Simulation summary

formula; symmetry; theory; computed VBM–CBM gap [eV]
full-Heusler Fe2NbAl; Fm-3m; HSE06; 1.2